free pair of neutral chromium and cesium atoms, lowest electronic state found, unrestricted calculation
functional: scalar-relativistic CCSD(T)
remark: unlike r2SCAN's
N_α − N_β at R = 1.6 Å: 5

aqueous cleavage of the Si-O bond of Si(C2H5)(OH)2-OSiH3 (a cluster model of a low-k film or a silane's monolayer) by HF with H3O⁺, 3 more waters included explicitly, 1 mol dm⁻³ etchant with its components already associated, proceeds associatively
functional: ωB97M-V/SMD//B3LYP-D4
remark: this method missed its lab check
Gibbs free energy barrier at 25 °C (largest rise from the reactants or any preceding minimum): 63.4 kJ/mol
log10 k (Eyring, per bond, k in s⁻¹, 25 °C, 1 M preassociated etchant): 1.7